According to r2SCAN+rVV10, the etch step (*Ge)2(*GeCl)SiCl + Cl(g) → (*Ge)2SiCl2 + *GeCl• (Cl• breaking the Si-Ge dimer bond, from the Si side; Ge in place of three of the site's Si neighbours) on Si(100)-(2×1), with one Cl on each dimer atom (1.18 nm² cell) (remark: not checked against measurements; without the halogen atom's spin-orbit coupling) has an E<sub>ads</sub> before reaction (negative = bound) of -0.28 eV.

At the ωB97M-V//r2SCAN+rVV10 level, the reaction O-HfCl2(OH)* + H2O → O-HfCl(OH)2* + HCl (co-reactant's ligand exchange; following O-H* + HfCl4 → O-HfCl3* + HCl and then O-HfCl3* + H2O → O-HfCl2(OH)* + HCl; the grafted Hf is bonded to one O and one OH of the surface) on hydroxylated α-cristobalite SiO<sub>2</sub>(101) with 4.9 single silanols per nm² (lateral cell area of 1.63 nm²) (remark: not checked against measurements) shows an E<sub>ads</sub> before reaction (negative = bound) of -0.81 eV, a reaction energy with both reactants and products at infinite separation of 0.29 eV, an energy of the adsorbed products relative to the separated reactants, before desorption of 0.03 eV and a desorption energy of the gas-phase product of 0.26 eV.

According to RPBE//r2SCAN+rVV10, the reaction Ga(CH3)3(g) + H* → Ga(CH3)2* + CH4(g) (exchange with a surface group; the molecule's C atom bonds to the surface group's H atom, and the rest of the molecule stays on the surface) at a surface P atom on H-covered In0.5Ga0.5P(001)-2×2 (one H on each dimer, 1.28 nm² cell) (remark: not checked against measurements; one random arrangement of the alloy) has an E<sub>ads</sub> before reaction (negative = bound) of 0.06 eV, a reaction energy with both reactants and products at infinite separation of -0.57 eV, an energy of the adsorbed products relative to the separated reactants, before desorption of -0.42 eV and a desorption energy of the gas-phase product of -0.15 eV.

At the ωB97M-V//r2SCAN+rVV10 level, the reaction GeH4(g) + H* → GeH3* + H2(g) (exchange with a surface group; the molecule's H atom bonds to the surface group's H atom, and the rest of the molecule stays on the surface) at a surface N adatom on H-terminated GaN(0001)-(2×2) with N adatoms (lateral cell area of 1.05 nm²) (remark: not checked against measurements) shows an E<sub>ads</sub> before reaction (negative = bound) of -0.36 eV, a reaction energy with both reactants and products at infinite separation of 0.06 eV, an energy of the adsorbed products relative to the separated reactants, before desorption of -0.04 eV and a desorption energy of the gas-phase product of 0.10 eV.

According to rev-vdW-DF2//r2SCAN+rVV10, the reaction O-H* + SiMe3(NMe2) → O-SiMe3* + HNMe2 (first ligand exchange) on hydroxylated m-ZrO<sub>2</sub>(-111) with 4.5 bridging OH groups per nm² (lateral cell area of 1.33 nm²) (remark: not checked against measurements) has an E<sub>ads</sub> before reaction (negative = bound) of -0.78 eV, a reaction energy with both reactants and products at infinite separation of -0.88 eV, an energy of the adsorbed products relative to the separated reactants, before desorption of -1.27 eV and a desorption energy of the gas-phase product of 0.39 eV.

At the r2SCAN+rVV10 level, the etch step (*Ge)2(*GeF)GeF + HF(g) → (*Ge)(*GeF)GeF2 + *GeH (HF breaking the Ge-Ge back bond) on F/Ge(100)-(2×1) with F-Ge-Ge-F dimers (1.28 nm² slab model) (remark: not checked against measurements) shows an adsorption energy E<sub>ads</sub> before reaction (negative = exothermic) of -0.58 eV and an energy change on forming the product from the separated reactants of 0.11 eV.

At the r2SCAN+rVV10 level, the ligand transfer F* + Si(CH3)3(NMe2) → NMe2* + SiF(CH3)3, which hands NMe2 to a top Hf atom (originally bonded to 5 F and 1 O) on F-covered amorphous HfO<sub>2</sub> (6.7 F atoms/nm²) (A = 1.19 nm² per surface cell) (remark: not checked against measurements; one patch of a glass that a learned potential made; the surface is metastable, as it has a lower form) shows an E<sub>ads</sub> before reaction (negative = bound) of -1.20 eV, a ΔE from separated reactants to adsorbed products, prior to desorption of -0.48 eV and an energy change of reaction at infinite separation of reactants and products, using the lowest-energy form of the surface found of -0.33 eV.

According to HSE06-D3(BJ)//r2SCAN+rVV10, the etch step (*N)2SnF2 + HCl(g) → (*N)SnClF2 + *NH (HCl breaking the Sn-N back bond; once the site has reacted with 1 HF; Sn in place of the reacting Si atom; the site also has a dative bond to *NH2) on β-Si<sub>3</sub>N<sub>4</sub>(0001) slab capped with 6.0 NH<sub>2</sub>/nm² and 6.0 NH/nm² (1.50 nm² slab model) (remark: not checked against measurements; a lower adsorbed state, with the proton already passed, may exist; a proton is already shared or passed in the adsorbed state) has an adsorption energy E<sub>ads</sub> before reaction (negative = exothermic) of -1.04 eV.

According to r2SCAN+rVV10, the reaction N-AlMe2* + H → N-AlMe* + CH4 (ligand's removal by a hydrogen atom; following N-H* + AlMe3 → N-AlMe2* + CH4; the grafted Al is bonded to one N and one NH2 of the surface) on AlN(10-10) passivated with NH<sub>2</sub> on Al and H on N, one on each top-layer atom (lateral cell area of 0.93 nm²) (remark: not checked against measurements) has an E<sub>ads</sub> before reaction (negative = bound) of -0.28 eV, a reaction energy with both reactants and products at infinite separation of -1.27 eV, an energy of the adsorbed products relative to the separated reactants, before desorption of -1.43 eV and a desorption energy of the gas-phase product of 0.17 eV.

At the r2SCAN+rVV10 level, the reaction SiHCl3(g) → SiHCl2* + Cl* (dissociative adsorption) at the two atoms of one dimer (bare Ge and bare Ge) on otherwise H-covered Ge0.875Sn0.125(001)-2×1, strained to the lattice of Ge (−1.9%) (2.56 nm² cell) (remark: not checked against measurements; one random arrangement of the alloy) shows an E<sub>ads</sub> before reaction (negative = bound) of -0.39 eV and an E(product) − E(separated reactants) of -1.52 eV.

At the rev-vdW-DF2//r2SCAN+rVV10 level, the ligand transfer F* + SiCl4 → Cl* + SiFCl3, which hands Cl to a top Y atom (originally bonded to 8 F) on (010) YF<sub>3</sub> surface (A = 1.66 nm² per surface cell) (remark: not checked against measurements) shows an E<sub>ads</sub> before reaction (negative = bound) of -0.39 eV, an energy of the separated products relative to the separated reactants of -0.32 eV, a ΔE from separated reactants to adsorbed products, prior to desorption of -0.69 eV and a desorption energy of the volatile product of 0.37 eV.

According to rev-vdW-DF2//r2SCAN+rVV10, the ligand transfer O* + SOCl2 → O-SOCl* + Cl*, which hands Cl to a top W atom (originally bonded to 5 O) on bare monoclinic WO3(001) (1.08 nm² cell) (remark: not checked against measurements) has an E<sub>ads</sub> before reaction (negative = bound) of -0.67 eV and a best-site reaction energy, ΔE<sub>r</sub>, with the separated reactants as the zero of energy of -0.68 eV.

At the rev-vdW-DF2//r2SCAN+rVV10 level, the ligand transfer O* + SO2Cl2 → O-SO2Cl* + Cl*, which hands Cl to a top Zn atom (originally bonded to 3 O) on unmodified (10-10) surface of B4-type (wurtzite) ZnO (A = 1.34 nm² per surface cell) (remark: not checked against measurements) shows an E<sub>ads</sub> before reaction (negative = bound) of -0.58 eV and an energy of the product relative to the separated reactants of -2.63 eV.

At the rev-vdW-DF2//r2SCAN+rVV10 level, the ligand transfer F* + BCl3 → Cl* + BFCl2, which hands Cl to a top Zr atom (originally bonded to 6 F; already with 2 Cl in place of as many F) on beta-ZrF<sub>4</sub> (100) (A = 1.54 nm² per surface cell) (remark: not checked against measurements) shows an E<sub>ads</sub> before reaction (negative = bound) of -0.35 eV and a ΔE from separated reactants to adsorbed products, prior to desorption of 0.42 eV.

According to RPBE//r2SCAN+rVV10, the ligand transfer F* + Hacac → acac* + HF, which hands acac to a top Ga atom (originally bonded to 3 F and 2 O) on fluorinated β-Ga2O3(010), with 11.6 F per nm² (1.37 nm² cell) (remark: not checked against measurements; the surface is metastable, as it has a lower form) has an E<sub>ads</sub> before reaction (negative = bound) of -0.44 eV, an energy of the separated products relative to the separated reactants of 0.10 eV, a ΔE from separated reactants to adsorbed products, prior to desorption of 0.06 eV, a desorption energy of the volatile product of 0.04 eV and an energy change of reaction at infinite separation of reactants and products, using the lowest-energy form of the surface found of -0.10 eV.

At the r2SCAN+rVV10 level, the reaction SiH4(g) → SiH3* + H* (dissociative adsorption; SiH3 goes to the P atom and H to the Si atom) at the two atoms of one dimer (bare Si and bare P) on clean Si(001)-2×1 (2.36 nm² cell) (remark: not checked against measurements) shows an E<sub>ads</sub> before reaction (negative = bound) of -0.10 eV and an E(product) − E(separated reactants) of -1.56 eV.

According to ωB97M-V//r2SCAN+rVV10 with a CCSD(T) cluster correction, the reaction H(g) + CH3* → CH2* + H2(g) (abstraction by a radical) at a surface C atom on otherwise H-covered diamond(001)-2×1 (adjacent C-H group, surface supercell of 1.01 nm²) (remark: not checked against measurements) has an E<sub>ads</sub> before reaction (negative = bound) of 0.06 eV, a reaction energy with both reactants and products at infinite separation of -0.18 eV, an energy of the adsorbed products relative to the separated reactants, before desorption of -0.23 eV and a desorption energy of the gas-phase product of 0.06 eV.

At the rev-vdW-DF2//r2SCAN+rVV10 level, the reaction H2(g) + Cl* → H* + HCl(g) (exchange with a surface group; the two bonds swap partners) at a surface Si atom at a step's edge on otherwise H-covered 4H-SiC(000-1) with bilayer steps (a neighbouring Si bears H, 2.62 nm² cell) (remark: not checked against measurements) shows an E<sub>ads</sub> before reaction (negative = bound) of -0.05 eV, a reaction energy with both reactants and products at infinite separation of 0.98 eV, an energy of the adsorbed products relative to the separated reactants, before desorption of 0.70 eV and a desorption energy of the gas-phase product of 0.27 eV.

According to RPBE//r2SCAN+rVV10, the reaction MoO2Cl2 → MoO2Cl* + Cl* (dissociative adsorption) on bare InP(110) facet (lateral cell area of 1.47 nm²) (remark: not checked against measurements) has an E<sub>ads</sub> before reaction (negative = bound) of -0.23 eV and an E(product) − E(separated reactants) of -0.68 eV.

At the rev-vdW-DF2//r2SCAN+rVV10 level, the ligand transfer F* + TiCl4 → Cl* + TiFCl3, which hands Cl to a top Hf atom (originally bonded to 6 F) on HfF4(100) (1.52 nm² cell) (remark: not checked against measurements) shows an E<sub>ads</sub> before reaction (negative = bound) of -0.60 eV, an energy of the separated products relative to the separated reactants of 0.05 eV, a ΔE from separated reactants to adsorbed products, prior to desorption of -0.30 eV and a desorption energy of the volatile product of 0.35 eV.

At the ωB97M-V//r2SCAN+rVV10 level, the reaction H2O(g) → OH* + H* (dissociative adsorption; OH goes to the Si atom and H to the Ge atom) at the two atoms of one dimer (bare Si and bare Ge) on H-terminated Si(001)-(2×1) except at the reaction site (lateral cell area of 2.36 nm²) (remark: not checked against measurements) shows an E<sub>ads</sub> before reaction (negative = bound) of -0.88 eV and an E(product) − E(separated reactants) of -2.52 eV.

At the rev-vdW-DF2//r2SCAN+rVV10 level, the reaction HfCl4 → HfCl3* + Cl* (dissociative adsorption) on bare bixbyite In2O3(111) (lateral cell area of 1.78 nm²) (remark: not checked against measurements; other bonds change too) shows an E<sub>ads</sub> before reaction (negative = bound) of -2.17 eV and an E(product) − E(separated reactants) of -2.26 eV.

At the HSE06-D3(BJ)//r2SCAN+rVV10 level, the reaction O-AlMe2* + O3 → O-AlMe(OOOMe)* (oxidant's insertion; following O-H* + AlMe3 → O-AlMe2* + CH4; the grafted Al is bonded to one O and one OH of the surface) on hydroxylated α-Al<sub>2</sub>O<sub>3</sub>(0001) with 15.3 bridging OH/nm² (lateral cell area of 1.37 nm²) (remark: not checked against measurements; its electronic state is in doubt; the surface has already gained unpaired spins) shows an E<sub>ads</sub> before reaction (negative = bound) of -1.31 eV.